First-principles data

At the GFN1-xTB (tight binding) level, Sn3Si4Ge7 (space group R3m) (R3m order with 29% unlike pairs) (remark: without LO-TO splitting) shows a highest optical phonon frequency at Γ of 345 cm^-1.
According to LDA, Cu2InGaO4 (space group P-3m1) (remark: without LO-TO splitting) has a highest optical phonon frequency at Γ of 755 cm^-1.